DFT results

HF-assisted Si(NH<sub>2</sub>)<sub>2</sub>F-NHSiH<sub>3</sub> + H2O reaction (aqueous Si–N cleavage, silicon nitride cluster model), associative pathway, 3 additional explicit waters, etchant concentration 1 mol/L by ωB97M-V/C-PCM//B3LYP-D4 (remark: this method missed its lab check; the change with temperature is unreliable; ωB97M-V's Si-N barriers are far below those from measured etch rates) → log10(k<sub>Eyring</sub>/s⁻¹) per bond at 80 °C with 1 mol/L etchant 4.8
aqueous cleavage of the B-O bond of B(OH)2-OPO(OH)2 (a cluster model of borophosphosilicate glass) by water, 3 additional explicit water molecules, pure water, associative mechanism by PBE0-D3(BJ)/SMD//B3LYP-D4 (remark: this method missed its lab check; the change with temperature is unreliable) → log10 of the Eyring rate constant per bond (s⁻¹) in pure water at 80 °C 8.3, log10 of the Eyring rate constant per bond (s⁻¹) in pure water at 160 °C 9.1
Si-O cleavage by aqueous HF/HCl in a Si(OH)<sub>2</sub>F-OSi(OH)<sub>3</sub> cluster representing SiO<sub>2</sub>, 1 M pre-complexed etchant, +3 explicit H2O, associative route by PBE0-D3(BJ)/SMD//B3LYP-D4 (remark: this method missed its lab check; the change with temperature is unreliable) → log10(k<sub>Eyring</sub>/s⁻¹) per bond at 80 °C with 1 mol/L pre-associated etchant 5.6
HF-mediated Si–N bond cleavage in the Si(NHSiH<sub>3</sub>)<sub>2</sub>(NH<sub>2</sub>)-NHSiH<sub>3</sub> cluster model of SiN_x in water, associative pathway, 3 additional explicit waters, etchant concentration 1 mol/L by LC-ωPBE-D3(BJ)/SMD//B3LYP-D4 (remark: this method missed its lab check; the change with temperature is unreliable; probably overstates the barrier, as another protonated group would leave first; ωB97M-V's Si-N barriers are far below those from measured etch rates) → log10(k<sub>Eyring</sub>/s⁻¹) per bond at 80 °C with 1 mol/L etchant 3.1
HF<sub>2</sub>⁻ attack in water that opens the Si(OH)<sub>2</sub>O(SiH<sub>2</sub>O)<sub>2</sub> ring (a cluster mimicking strained SiO<sub>2</sub>) at the Si–O bond of Si(OH)<sub>2</sub>-O, associative pathway, 3 additional explicit waters, etchant concentration 1 mol/L by r2SCAN-D4/SMD//B3LYP-D4 (remark: this method missed its lab check; the change with temperature is unreliable) → log10(k<sub>Eyring</sub>/s⁻¹) per bond at 80 °C with 1 mol/L etchant 6.1
aqueous cleavage of the Si-O bond of Si(OSiH3)2F-OSiH3 (a cluster model of SiO2) by water (helped by NH4⁺), associative pathway, 3 additional explicit waters, etchant concentration 1 mol/L by LC-ωPBE-D3(BJ)/SMD//B3LYP-D4 (remark: this method missed its lab check; the change with temperature is unreliable) → log10(k<sub>Eyring</sub>/s⁻¹) per bond at 80 °C with 1 mol/L etchant 1.6
the aqueous cleavage of the Si-O bond of SiF3-OB(OH)2 (a cluster model of borosilicate glass) by H3PO4, 3 further explicit waters, etchant at 1 mol/L, associative path by ωB97M-V/C-PCM//B3LYP-D4 (remark: this method missed its lab check; the change with temperature is unreliable; rough, as its top isn't a saddle) → log10(k<sub>Eyring</sub>/s⁻¹) per bond at 80 °C with 1 mol/L etchant 6.3, log10(k<sub>Eyring</sub>/s⁻¹) per bond at 160 °C with 1 mol/L etchant 5.4
Si–Si bond cleavage by aqueous HF<sub>2</sub>⁻ at the (111)-like SiH-Si corner site of the H-terminated Si10 cage cluster, associative pathway, 3 additional explicit waters, etchant concentration 1 mol/L by r2SCAN-D4/SMD//B3LYP-D4 (remark: this method missed its lab check; the change with temperature is unreliable; a lower path may exist) → log10(k<sub>Eyring</sub>/s⁻¹) per bond at 80 °C with 1 mol/L etchant -6.1
combined attack of HF and H<sub>3</sub>O⁺ in aqueous solution that cleaves the Si–N bond at a Si(OH)-NH vertex of the Si<sub>4</sub>(NH)<sub>6</sub> cage (silicon nitride cluster model, H on the other vertices), 1 M pre-complexed etchant, +3 explicit H2O, direct reaction, no adduct formed by LC-ωPBE-D3(BJ)/SMD//B3LYP-D4 (remark: this method missed its lab check; the change with temperature is unreliable; ωB97M-V's Si-N barriers are far below those from measured etch rates) → log10(k<sub>Eyring</sub>/s⁻¹) per bond at 80 °C with 1 mol/L pre-associated etchant 10.8
aqueous cleavage of the Si-N bond of Si(SiH3)(NH2)2-NHSiH3 (a cluster model of silicon-rich nitride) by HF2⁻, associative pathway, 3 additional explicit waters, etchant concentration 1 mol/L by LC-ωPBE-D3(BJ)/SMD//B3LYP-D4 (remark: this method missed its lab check; the change with temperature is unreliable; probably overstates the barrier, as another protonated group would leave first; ωB97M-V's Si-N barriers are far below those from measured etch rates) → log10(k<sub>Eyring</sub>/s⁻¹) per bond at 80 °C with 1 mol/L etchant 1.0
oxidative reaction of CH3C(O)OOH with the Si–Si linkage of the silicon model cluster SiH<sub>2</sub>F–SiH<sub>3</sub> in aqueous medium, multistep oxidation in 1 M etchant with 3 extra explicit solvent waters by ωB97M-V/C-PCM//B3LYP-D4 (remark: this method missed its lab check; the change with temperature is unreliable) → log10(k<sub>Eyring</sub>/s⁻¹) per bond at 80 °C with 1 mol/L etchant -1.5
aqueous In(OH)<sub>2</sub>(H<sub>2</sub>O)-OIn(OH)<sub>2</sub>(H<sub>2</sub>O) + OH⁻ reaction (In–O cleavage, In<sub>2</sub>O<sub>3</sub> cluster model), hydrolytic pathway, 1 M etchant, 3 added explicit waters by r2SCAN-D4/SMD//B3LYP-D4 (remark: this method missed its lab check; the change with temperature is unreliable; the metal has fewer neighbors than in many solids, so may react far more easily than its film; the metal may hold too few waters; ωB97M-V's barriers on metals are below measured ones; forms with a further bridge, which can be much lower, were left out) → log10(k<sub>Eyring</sub>/s⁻¹) per bond at 80 °C with 1 mol/L etchant 8.9
aqueous cleavage of the Ga-N bond of [Ga(OH)3-NH2]⁻ (a cluster model of GaN in an alkali) by acid hydrolysis with H3O⁺, hydrolytic pathway, 1 M etchant, 3 added explicit waters by ωB97M-V/C-PCM//B3LYP-D4 (remark: this method missed its lab check; the change with temperature is unreliable; the metal has fewer neighbors than in many solids, so may react far more easily than its film; the metal may hold too few waters; ωB97M-V's barriers on metals are below measured ones) → log10(k<sub>Eyring</sub>/s⁻¹) per bond at 80 °C with 1 mol/L etchant 7.8, log10(k<sub>Eyring</sub>/s⁻¹) per bond at 160 °C with 1 mol/L etchant 8.8
aqueous-phase scission by HF<sub>2</sub>⁻ of the Si–O linkage in the Si(OH)<sub>3</sub>–OB(OH)<sub>3</sub>⁻ cluster representing borosilicate glass, associative pathway, 3 additional explicit waters, etchant concentration 1 mol/L by LC-ωPBE-D3(BJ)/SMD//B3LYP-D4 (remark: this method missed its lab check; the change with temperature is unreliable; continuum solvation is poor at so high a charge) → log10(k<sub>Eyring</sub>/s⁻¹) per bond at 80 °C with 1 mol/L etchant 1.6
cleavage of the Ge–Si bond by HCl in water for the GeH<sub>2</sub>(SiH<sub>3</sub>)-SiH<sub>3</sub> cluster model of SiGe, 1 M pre-complexed etchant, +3 explicit H2O, direct reaction, no adduct formed by PBE0-D3(BJ)/SMD//B3LYP-D4 (remark: this method missed its lab check; the change with temperature is unreliable; ωB97M-V's barriers for Ge and SiGe are far above those from measured etch rates) → log10(k<sub>Eyring</sub>/s⁻¹) per bond at 80 °C with 1 mol/L pre-associated etchant -10.6
aqueous reaction in which H<sub>2</sub>O<sub>2</sub> combined with NH<sub>3</sub> oxidizes the silicon–silicon bond of Si(SiH<sub>3</sub>)<sub>2</sub>(OH)-SiH<sub>3</sub> (a molecular model of silicon), stepwise oxidation mechanism, with 3 additional explicit waters, etchant as a preformed complex at 1 M by LC-ωPBE-D3(BJ)/SMD//B3LYP-D4 (remark: this method missed its lab check; the change with temperature is unreliable) → log10(k<sub>Eyring</sub>/s⁻¹) per bond at 80 °C with 1 mol/L pre-associated etchant 0.7